Computed values

Within HSE, hexagonal GaLaNi2 (P63/mmc, No. 194) (remark: without LO-TO splitting) is found to have a top zone-centre optical mode of 231 1/cm.